lithium copper aluminum selenide LiCuAl₂Se₄ (I4̄2m), V_Cu⁰, 32-atom cell by WC (remark: doubtful) -> total magnetic moment per cell 0.022 μ_B, largest local magnetic moment (spin contribution) 0.004 μ_B
TiMnPtAl intermetallic (F4̄3m), Ir_Pt, 1 in 8 by r2SCAN+rVV10 (remark: doubtful: the moment doesn't fit the electron count, so bands are partly filled on this k-mesh) -> total magnetic moment per cell 20.11 μ_B, largest local magnetic moment (spin contribution) 3.949 μ_B
Ni₅GeS₂ (I4/mmm), O_S, 1 in 8 by rVV10 (remark: doubtful) -> total magnetic moment per cell 0.421 μ_B
K2CuP (Cmcm), neutral K vacancy, 32-atom cell by EV93 -> total magnetic moment per cell 0.993 μ_B, largest local magnetic moment (spin contribution) 0.047 μ_B
fergusonite TaYO₄ (C2/c), Te_Ta, 1 in 4 by MS2 -> total magnetic moment per cell 1 μ_B, largest local magnetic moment (spin contribution) 0.186 μ_B
LiNaCO₃ (P6̄2m), Cl_O (5-fold site), 1 in 18 by r2SCAN+D4 -> total magnetic moment per cell 1 μ_B, largest local magnetic moment (spin contribution) 0.199 μ_B
RuK₂O₂F₄ (C2/m), Cl_O, 1 in 8 by MVS -> total magnetic moment per cell 3.006 μ_B, largest local magnetic moment (spin contribution) 1.931 μ_B
SrAl4O7 (C2/c), Mn substituting for Al (site 1 of 2), 1 in 8 by DFT-r2SCAN -> total magnetic moment per cell 4 μ_B, largest local magnetic moment (spin contribution) 3.323 μ_B
Sc₄Co₃Zn intermetallic (P4/mmm), Cd_Zn, 1 in 4 by DFT-r2SCAN (remark: doubtful) -> total magnetic moment per cell 3.535 μ_B
TaNb4V2N7 (P-6m2), C substituting for N (site 2 of 4), 3.57% C by r2SCANh (remark: doubtful) -> total magnetic moment per cell 0.500 μ_B, largest local magnetic moment (spin contribution) 0.053 μ_B
barium magnesium uranium oxide Ba₂MgUO₆ (Fm3̄m), H_O, 1 in 18 by DFT-PBEsol -> total magnetic moment per cell 1 μ_B, largest local magnetic moment (spin contribution) 0.530 μ_B
zinc nitride ZnN₆ (C2), V_N⁰ (site 8 of 8), 42-atom cell by r2SCAN+D3(BJ)-ATM -> total magnetic moment per cell 1 μ_B, largest local magnetic moment (spin contribution) 0.195 μ_B
Eu2OI2 (Ibam), S substituting for O, 1 in 6 by DFT-r2SCAN -> total magnetic moment per cell 84 μ_B, largest local magnetic moment (spin contribution) 6.578 μ_B
IrNi₇ intermetallic (Fm3̄m), In_Ir, 1 in 4 by DFT-r2SCAN (remark: doubtful) -> total magnetic moment per cell 23.57 μ_B
H₄CdCN₂OCl₂ (P1̄), Te_Cl (2-fold site), 1 in 8 by rVV10 -> total magnetic moment per cell 1 μ_B, largest local magnetic moment (spin contribution) 0.339 μ_B
Mg3GaAlN4 (Cc), neutral Mg vacancy (site 3 of 3), 36-atom cell by DFT-r2SCAN (remark: doubtful: the moment doesn't fit the electron count, so bands are partly filled on this k-mesh) -> total magnetic moment per cell 0.741 μ_B, largest local magnetic moment (spin contribution) 0.292 μ_B
copper chromium gallium oxide Cu₂CrGaO₄ (C2/m), Cd_Cu, 1 in 8 by SOGGA (remark: doubtful: the moment doesn't fit the electron count, so bands are partly filled on this k-mesh) -> total magnetic moment per cell 0.866 μ_B, largest local magnetic moment (spin contribution) 2.756 μ_B
HfSiO4 (I41/amd), V substituting for Hf, 25% V by BLYP -> total magnetic moment per cell 1 μ_B, largest local magnetic moment (spin contribution) 1.037 μ_B
Ba3PtO4 (I4/mmm), neutral Ba vacancy (4-fold site), 32-atom cell by PBEsol+SOC (remark: doubtful: the moment doesn't fit the electron count, so bands are partly filled on this k-mesh) -> total magnetic moment per cell 0.806 μ_B, largest local magnetic moment (spin contribution) 0.114 μ_B, largest orbital moment magnitude on any atom 0.127 μ_B
niobium oxide Nb₂O₅ (P1̄), Ni_Nb, 1 in 8 by r2SCAN+rVV10 -> total magnetic moment per cell 3 μ_B, largest local magnetic moment (spin contribution) 1.164 μ_B
GeBi₂Te₄ (R3̄m), Mo_Bi, 1 in 8 by DFT (LDA) -> total magnetic moment per cell 3 μ_B, largest local magnetic moment (spin contribution) 2.444 μ_B
A-type Y₂O₃ (P3̄m1), As_O (4-fold site), 11.1% As by MS-PBEl -> total magnetic moment per cell 1 μ_B, largest local magnetic moment (spin contribution) 0.262 μ_B
Zn₇S₅SeTe (R3m), V_Zn⁰ (site 6 of 7), 42-atom cell by r2SCAN+D3(BJ)-ATM (remark: doubtful) -> total magnetic moment per cell 0.395 μ_B, largest local magnetic moment (spin contribution) 0.060 μ_B
CrPSe4 (P-1), neutral Li interstitial, 36-atom cell by r2SCAN+rVV10 -> total magnetic moment per cell 19 μ_B, largest local magnetic moment (spin contribution) 3.314 μ_B